Computed values

B2GP-PLYP-D3(BJ)//ωB97X-D3(BJ) predicts that the gas-phase dissociative ionization e⁻ + ZnEtF → ZnF⁺ + C2H5 + 2 e⁻ (remark: not checked against measurements) has a thermochemical threshold energy at 0 K of 12.38 eV.
PBE0-D3(BJ)//ωB97X-D3(BJ) gives gas-phase OH⁺ formation via e⁻ + SbO2(OH) → SbO2 + OH⁺ + 2e⁻ (remark: not checked against measurements) a thermochemical threshold energy at 0 K of 15.62 eV.